Simulation summary

Within rev-vdW-DF2, the dissociation of SiIOCH(CH2N(CH3)2)(CH3)* into dmap* and SiI* on the Si-terminated NiSi2(111) surface (dmap: 1-dimethylamino-2-propoxide) (remark: not checked against measurements) is found to have a surface reaction energy ΔE, each adsorbate in its own cell of -0.35 eV. the reaction IrF* → Ir* + F* on Ir(211) precovered with 7.3 CO per nm² (lateral cell area: 1.09 nm²) was studied in r²SCAN+rVV10//rev-vdW-DF2 (remark: this method puts whole depositions too far uphill; the layer rearranges into a higher form than its reference, and a lower one may exist; the layer rearranges into a lower form than its reference; the layer has a lower arrangement that the search missed), where its surface reaction energy ΔE, each adsorbate in its own cell equals 0.60 eV. the surface step Al(Me-amd)(CH3)* → Al(CH3)* + Me-amd* on the Al/Rh-terminated RhAl(110) surface (Me-amd: N,N'-dimethylacetamidinate) was studied in r²SCAN+rVV10//rev-vdW-DF2 (remark: this method puts whole depositions too far uphill), where its surface reaction energy ΔE, each adsorbate in its own cell equals 0.05 eV. the WOCl4 + Al → WOCl3 + AlCl reaction with all species adsorbed on W(110) was studied in r²SCAN+rVV10//rev-vdW-DF2 (remark: this method puts whole depositions too far uphill), where its surface reaction energy ΔE, each adsorbate in its own cell equals -1.08 eV. AlBrI3(a) → AlBrI2(a) + I(a) on Al3Sc(111)-Al/Sc was studied in optB88-vdW//rev-vdW-DF2 (remark: this method puts whole depositions too far uphill), where its surface reaction energy ΔE, each adsorbate in its own cell equals -0.82 eV. Within HSE06-D3(BJ)//r²SCAN+rVV10, the ligand transfer F* + TiCl4 → Cl* + TiFCl3, which hands Cl to a top Zn atom (originally bonded to 4 F and 1 O) on fluorinated hexagonal wurtzite (P6_3mc) ZnO(10-10) with 11.9 F/nm² (A = 1.34 nm² per surface cell) (remark: not checked against measurements; the surface is metastable, as it has a lower form) is found to have an energy change of reaction, separated reactants to products after desorption of -0.84 eV and an E(adsorbed products) − E(separated reactants) of -0.66 eV. The reaction triazole → C2H2N3* + H* (by C-H scission; triazole = 1,2,4-triazole) on bare Mo(110) (1.12 nm² cell) was studied in r²SCAN+rVV10 (remark: not checked against measurements), where its ΔE_rxn (separated reactants → adsorbed products, surface annealed) equals -3.11 eV. Within rev-vdW-DF2, CFC(O)O(ads) → CC(O)O(ads) + F(ads) on the Rh(211) surface (remark: not checked against measurements) is found to have a surface reaction energy ΔE, each adsorbate in its own cell of -1.08 eV.